Simulation summary

| formula | method | remark | specific heat capacity in the harmonic approximation at 100 K [kJ/(kg K)] | specific heat capacity in the harmonic approximation at 150 K [kJ/(kg K)] | specific heat capacity in the harmonic approximation at 200 K [kJ/(kg K)] | specific heat capacity in the harmonic approximation at 250 K [kJ/(kg K)] | specific heat capacity in the harmonic approximation at 300 K [kJ/(kg K)] | specific heat capacity in the harmonic approximation at 400 K [kJ/(kg K)] |
|---|---|---|---|---|---|---|---|---|
| amorphous 21ZrO2–10SiO2–69TeO2 (mol%) | r²SCAN+rVV10 | a learned potential made the glass | 0.187 | 0.265 | 0.323 | 0.367 | 0.400 | 0.443 |